Compound, Space group, System, Method, Remark, Result
S diffusion along the coincidence interface of Ir(111) with Si-terminated 3C-SiC(111), -, "matched at 4:3 surface cells, rotated by 30°, SiC strained by 1.9% and 1.9%", RPBE, the same calculation in r2SCAN missed its lab check; an idealized interface, "activation energy including any defect formation (along [-101]) 2.41 eV; activation energy including any defect formation (along [1-21]) 2.41 eV; activation energy in the easiest direction minus the bulk's -0.21 eV; activation energy in the easiest direction minus the bulk's, plus the segregation energy -1.29 eV"
corundum (aluminum(III) oxide), -, "Ca-Ge pair (CaAl–GeAl), charge -1, spin 1/2, about C3 symmetry", r²SCAN on HSE06 geometries, this charge is never the stable one, net spin on all the Al atoms 0.02 electrons; net spin on all the Ca atoms 0.00 electrons; net spin on all the Ge atoms 0.40 electrons; net spin on all the O atoms 0.58 electrons
the aqueous cleavage of the Si-N bond of SiF3-N(SiH3)2 (a cluster model of silicon nitride) by acid hydrolysis with H3O⁺, -, "4 further explicit waters, etchant at 1 mol/L, associative path", ωB97M-V/SMD//B3LYP-D4, "this method missed its lab check; probably too high, as the hydronium must stay beside the bond", electronic energy of the product complex relative to the separated reactants -81.6 kJ/mol
ferroelectric orthorhombic hafnium(IV) oxide, -, "Si-on-Hf substitution (SiHf), net spin 0 μB at charge 0 and 1 μB at charge -1, in a metastable form at charge 0", HSE06 hybrid DFT, -, mass-weighted displacement ΔQ between the charge states (0/-1) 5.13 amu^½ Å; largest displacement of an atom between the charge states (0/-1) 0.46 Å
low-cristobalite SiO₂(101) (single-silanol coverage: 4.9 nm⁻²), -, "band of the Si-O stretch of OH bonded to Si (mixed with the motion of the slab's own bonds; bend of OH bonded to Si; the higher in wavenumber of 2 such; 2 modes per cell) at the reacting site before the step O-MoCl4* + SiH4 → O-MoHCl3* + SiH3Cl (earlier: MoCl5 binds at O-H and loses Cl as HCl), 1.6 nm² cell", r²SCAN+rVV10, -, mean length of the stretching bonds 1.623 Å; Cartesian force constant between the bond's two atoms (along the bond) 27.1 eV/Å²; share of the named motion in the band 53 %
homogeneous gas reaction in which Pt(CH₃)₂(CO) oxidatively adds H₂O to afford PtH(CH₃)₂(OH)(CO), -, -, transition-state theory with Eckart tunneling on ωB97M-V//ωB97X-D3(BJ), this method missed its lab check on rates; may be far slower at low pressure, "log10 of the reaction probability per collision (100 °C, high-pressure limit) -19.8; log10 of the reaction probability per collision (200 °C, high-pressure limit) -16.5; log10 of the reaction probability per collision (300 °C, high-pressure limit) -14.4; log10 of the reaction probability per collision (400 °C, high-pressure limit) -12.8"
substitutional Zn at a lattice site 5.2 Å below the ferromagnetic Ni(100) surface, -, -, BEEF-vdW on rescaled rev-vdW-DF2 geometries, the same calculation in rev-vdW-DF2 missed its lab check on pure metals, "substitution energy (Zn taken from solid Zn, Ni returned to ferromagnetic solid Ni) -0.44 eV"
monoclinic zirconium(IV) oxide, P2₁/c, "C-Ge pair (CO–GeZr), charge +1, spin 1/2, on the O site with 4 Zr at a mean 2.21 Å, about C1 symmetry, nucleus: O with 3 Zr at 2.01 to 2.16 Å, 3.11 Å from the atom with the most spin", HSE06 hybrid DFT, this charge is never the stable one, principal ¹⁷O hyperfine value (smallest in size) -1.37 MHz; principal ¹⁷O hyperfine value (middle in size) -1.47 MHz; principal ¹⁷O hyperfine value (largest in size) -8.16 MHz; core-polarization part of the isotropic ¹⁷O hyperfine coupling 1.65 MHz